ordered Cd0.25Zn0.25Hg0.5Se0.75Te0.25 [Cm, No. 8] was studied in LDA (remark: doubtful: it includes the strain energy of another functional's geometry), where its mixing energy relative to CdHg3Se3Te and CdZn3Se3Te in the R3m structure equals 3.982 meV/atom.